First-principles data

| Crystal | System | Theory | Remark | Thermochemical threshold at 0 K [eV] |
|---|---|---|---|---|
| O-loss channel forming CN⁻ in DEA to gaseous NCO | parent molecule: the neutral radical of the isocyanato ligand | CCSD(T)//ωB97X-D3(BJ) | not checked against measurements | 1.83 |